DFT results

With r2SCAN meta-GGA, we obtain for Sr8GaSn2 in C2/m, no. 12 a calculated band gap including spin-orbit coupling of 0.00 eV.